DFT results

Compound, Space group, expt., Method, Remark, Result
6H-strontium manganite, -, "SrMnO3 (cubic, Pm-3m): ordered moment = 2.6 μB (for Mn, 77 K)", r2SCAN+U, -, maximum local magnetic moment 2.51 Bohr magnetons; magnetization 0.00 T; energy advantage of parallel spin alignment over the best alternative arrangement -66 meV per magnetic atom
Cu3Nb4O12, Im-3, -, r2SCAN meta-GGA, the magnetic order is undecided, maximum local magnetic moment 0.31 Bohr magnetons; magnetization 0.05 T; abs((N_↑ − N_↓)/(N_↑ + N_↓)) at EF 100 %; energy advantage of parallel spin alignment over the best alternative arrangement 3 meV per magnetic atom
monoclinic V3Te4, C2/m, -, r2SCAN+rVV10, the magnetic order is undecided, maximum local magnetic moment 2.15 Bohr magnetons; magnetization 0.00 T; abs((N_↑ − N_↓)/(N_↑ + N_↓)) at EF 0.00 %; energy advantage of parallel spin alignment over the best alternative arrangement -3 meV per magnetic atom
tetragonal Mg4VO5, I4/m, -, HSE06 hybrid DFT, -, maximum local magnetic moment 2.20 Bohr magnetons; magnetization 0.00 T; energy advantage of parallel spin alignment over the best alternative arrangement -41 meV per magnetic atom
NaSr5Mn6O18, Cmc21, -, r2SCAN meta-GGA, the magnetic order is undecided, maximum local magnetic moment 2.37 Bohr magnetons; magnetization 0.03 T; abs((N_↑ − N_↓)/(N_↑ + N_↓)) at EF 55 %; energy advantage of parallel spin alignment over the best alternative arrangement -65 meV per magnetic atom
rhombohedral W2O3 (ditungsten trioxide), R-3c, -, r2SCAN+U, -, maximum local magnetic moment 1.28 Bohr magnetons; magnetization 0.00 T
rhombohedral BaGd6Sc7O13F, R3, -, r2SCAN meta-GGA, the magnetic order is undecided, maximum local magnetic moment 6.86 Bohr magnetons; magnetization 0.32 T; energy advantage of parallel spin alignment over the best alternative arrangement -1 meV per magnetic atom
orthorhombic CoMnO4, Pmm2, -, r2SCAN+U+rVV10, -, maximum local magnetic moment 2.39 Bohr magnetons; magnetization 0.20 T; energy advantage of parallel spin alignment over the best alternative arrangement -24 meV per magnetic atom
monoclinic MnCoB8, P2/m, -, r2SCAN meta-GGA, -, maximum local magnetic moment 0.79 Bohr magnetons; magnetization 0.29 T; abs((N_↑ − N_↓)/(N_↑ + N_↓)) at EF 25 %; energy advantage of parallel spin alignment over the best alternative arrangement 8 meV per magnetic atom
Ba2CuRuO6, P4/mmm, -, r2SCAN meta-GGA, -, maximum local magnetic moment 1.20 Bohr magnetons; magnetization 0.00 T; abs((N_↑ − N_↓)/(N_↑ + N_↓)) at EF 0.00 %; energy advantage of parallel spin alignment over the best alternative arrangement -80 meV per magnetic atom
triclinic RbTl3Cr2V2Cl10F2, P1, -, r2SCAN meta-GGA, the magnetic order is undecided, maximum local magnetic moment 3.33 Bohr magnetons; magnetization 0.00 T; energy advantage of parallel spin alignment over the best alternative arrangement -90 meV per magnetic atom
triclinic GdGa18B5N24, P1, -, r2SCAN meta-GGA, the magnetic order is undecided, maximum local magnetic moment 6.80 Bohr magnetons; magnetization 0.16 T; energy advantage of parallel spin alignment over the best alternative arrangement 0.0 meV per magnetic atom
Ba3CaLaFe5O13, P4/mmm, -, r2SCAN+U, -, maximum local magnetic moment 3.87 Bohr magnetons; magnetization 0.00 T; energy advantage of parallel spin alignment over the best alternative arrangement -252 meV per magnetic atom
monoclinic LiNi8Ga3O16, C2, -, r2SCAN meta-GGA, the magnetic order is undecided, maximum local magnetic moment 1.51 Bohr magnetons; magnetization 0.43 T; abs((N_↑ − N_↓)/(N_↑ + N_↓)) at EF 100 %; energy advantage of parallel spin alignment over the best alternative arrangement 2.9 meV per magnetic atom
orthorhombic GdYFe2O6, Pmc2_1, -, HSE06 hybrid DFT, the magnetic order is undecided, maximum local magnetic moment 6.86 Bohr magnetons; magnetization 0.00 T; energy advantage of parallel spin alignment over the best alternative arrangement -132 meV per magnetic atom
monoclinic Mn2Ti3SnO12, P2_1, -, r2SCAN+U, the magnetic order is undecided, maximum local magnetic moment 2.59 Bohr magnetons; magnetization 0.38 T; energy advantage of parallel spin alignment over the best alternative arrangement 0.0 meV per magnetic atom
CmAs, Fm-3m, -, r2SCAN meta-GGA, -, maximum local magnetic moment 6.81 Bohr magnetons; magnetization 1.56 T; abs((N_↑ − N_↓)/(N_↑ + N_↓)) at EF 86 %; energy advantage of parallel spin alignment over the best alternative arrangement 14.4 meV per magnetic atom
KFe4Si3O12, P-1, -, r2SCAN+U, -, maximum local magnetic moment 3.95 Bohr magnetons; magnetization 0.00 T; energy advantage of parallel spin alignment over the best alternative arrangement -62.7 meV per magnetic atom
orthorhombic KOsO3, Cmmm, -, r2SCAN meta-GGA, -, maximum local magnetic moment 0.61 Bohr magnetons; magnetization 0.00 T; energy advantage of parallel spin alignment over the best alternative arrangement -75.1 meV per magnetic atom
rhombohedral Ag8WSb7Te16, R-3m, -, r2SCAN meta-GGA, the magnetic order is undecided, maximum local magnetic moment 1.97 Bohr magnetons; magnetization 0.04 T; abs((N_↑ − N_↓)/(N_↑ + N_↓)) at EF 60 %; energy advantage of parallel spin alignment over the best alternative arrangement -13 meV per magnetic atom
CuW8N12, P312, -, r2SCAN meta-GGA, the magnetic order is undecided, maximum local magnetic moment 0.45 Bohr magnetons; magnetization 0.05 T; abs((N_↑ − N_↓)/(N_↑ + N_↓)) at EF 34 %
tetragonal CsMn6Ir4As2, I4/mmm, -, r2SCAN meta-GGA, -, maximum local magnetic moment 3.56 Bohr magnetons; magnetization 0.00 T; abs((N_↑ − N_↓)/(N_↑ + N_↓)) at EF 0.00 %; energy advantage of parallel spin alignment over the best alternative arrangement -157 meV per magnetic atom
monoclinic Ba5Ru8O24(O2)2, C2/m, -, r2SCAN meta-GGA, -, maximum local magnetic moment 1.38 Bohr magnetons; magnetization 0.04 T; energy advantage of parallel spin alignment over the best alternative arrangement -240 meV per magnetic atom
monoclinic Ti7O9, C2/m, -, r2SCAN+U, -, maximum local magnetic moment 0.95 Bohr magnetons; magnetization 0.00 T; energy advantage of parallel spin alignment over the best alternative arrangement -159 meV per magnetic atom